* Sc-Hf-Ag compound ScHfAg (Pnma): MACE-MPA-0 (machine-learned potential) min. optical phonon freq. at Γ (imag. as negative) 56.11 cm⁻¹
* ordered Cd₀.₂Zn₀.₈Se₀.₄Te₀.₆ (Cm): DFT-PBEsol hole effective mass mh* harmonically averaged over directions 0.182 m_0
* ordered CdTe₀.₅Se₀.₅ (Pmc2₁): DFT-PBEsol volume per atom 31.1 Å³ per atom
* potassium rhodium fluoride KRhF₆, (112̄0)-oriented slab, about 8 Å thick, with Br for the outermost F: DFT-PBEsol mean distance to the closest neighbouring atom 2.114 Å, height difference Δz between the highest and lowest atoms 8.078 Å, distance from a substituted site to the nearest host atom in the film 2.357 Å
* tin germanide Sn₂Ge₅ (P1̄), point defect Si_Ge (site 2 of 5), 1 in 20: DFT-PBEsol average DOS within approximately ±0.4 eV of the Fermi level 0.089 states/eV per atom
* Pt-Ni-Cu compound PtNiCu₃ (Imm2), (110) slab, 4.2 Å film: hybrid DFT (HSE06) calculated energy band gap 0.00 eV
* Au4Cu5Zn (C2/m): GAM (remark: doubtful: it includes the strain energy of another functional's geometry) enthalpy of formation -0.01 eV/atom
* TaMoS₃Se (Cm), point defect I_S (site 1 of 3), 1 in 18: r2SCAN+D3(BJ) substitution energy 0.81 eV
* ordered In₀.₅Ga₀.₅P₀.₂₅Sb₀.₇₅ (R3̄m), (112̄0) slab, 4.0 Å film: DFT-PBEsol surface energy per unit area 0.38 J/m2
* Sc-Ru-Pt compound Sc₃RuPt₂, (101̄0)-oriented slab, about 12 Å thick ({211} on the underlying cubic axes), with Ir for the outermost Pt: vdW-DF-C09 calculated energy band gap 0.00 eV
* Al₂Ga₄P₅As (P1): DFT-PBEsol electron band mass 0.37 m_0
* tin germanide SnGe₅ (P2₁/m): SevenNet-0 (machine-learned potential) volume per atom 25.8 Å³ per atom
* rubidium mercury fluoride RbHg₂F₅ (Immm): DFT (r2SCAN) a-axis length 3.630 Å, unit cell dimension b 5.909 Å, unit-cell edge length c 11.94 Å
* IrBiO4 (P-1): hybrid DFT (HSE06) average DOS within approximately ±0.4 eV of the Fermi level 0.298 states/eV per atom
* Au-Cu-Zn compound Au₄Cu₂Zn₃ (C2/m): BEEF-vdW average DOS within approximately ±0.2 eV of the Fermi level 0.276 states/eV per atom
* indium manganese iodide InMnI₃ (C2/m), (001) slab, 10.6 Å film: hybrid DFT (HSE06) (remark: not the ground state) CBM depth below vacuum 2.98 eV
* titanium aluminum carbide Ti₆Al₂C (Fm3̄m), (111) slab, 18.9 Å film: DFT (r2SCAN) calculated energy band gap 0.00 eV
* hafnium titanium nitride Hf₂TiN₃ (P2₁/m), point defect C_N (next to 5 Hf and 1 Ti), 1 in 12: DFT (r2SCAN) average DOS within approximately ±0.4 eV of the Fermi level 0.344 states/eV per atom
* Ir-Rh compound Ir₅Rh₄ (Immm), (001) slab, 22.8 Å film: HISS average DOS within approximately ±0.2 eV of the Fermi level 0.795 states/eV per atom
* V₆Ge₂P (P31m), neutral vanadium-on-germanium antisite defect, 27-atom cell, from the pure elements: DFT (r2SCAN) formation energy E_f 1.09 eV
* CaYIr4 (F-43m), neutral B interstitial, 24-atom cell, from the pure elements: hybrid DFT (HSE06) (remark: doubtful: it includes the strain energy of another functional's geometry) formation energy E_f 1.24 eV
* RbSbS₂ (P1̄), point defect Se_S (site 3 of 4), 1 in 16: PBEsol+D3(BJ) calculated maximum gap around the Fermi energy 1.884 eV, calculated ε(lowest unoccupied) − ε(highest occupied) 1.884 eV
* hafnium molybdenum germanide Hf₅Mo₅Ge₆ (P321), neutral point defect V_Hf (15-fold site), 32-atom cell, from the pure elements: optB88-vdW (remark: doubtful: it includes the strain energy of another functional's geometry) formation energy E_f 2.19 eV
* titanium tin niobium sulfide TiSn₃NbS₁₀ (P3m1), neutral point defect V_S (site 8 of 10), 45-atom cell, from the pure elements: DFT (LDA) (remark: doubtful: it includes the strain energy of another functional's geometry) formation energy E_f 1.93 eV